Within GGA-PBEsol, a slab cut parallel to the (100) plane of LaIrSn<sub>3</sub> (about 10 Å thick (on the ordered crystal's own axes)) is found to have a DOS near E<sub>F</sub> (about ±0.2 eV) of 0.465 states/eV per atom.
Within N12-SX, a (11-20) slab of ScInAl in #187 (9.3 Å film) (remark: doubtful: it includes the strain energy of another functional's geometry) is found to have a surface energy σ of 1.11 J/m².
Cd<sub>9</sub>SnSe<sub>8</sub> in #8 (middle pair) was studied in HSE, where its calculated largest energy gap near the Fermi level equals 0.623 eV and its calculated energy gap between occupied and unoccupied states equals 0.623 eV.
La<sub>3</sub>Al<sub>4</sub>GaSnO<sub>14</sub> in #5 was studied in GGA-PBEsol, where its formation enthalpy equals -2.99 eV atom⁻¹.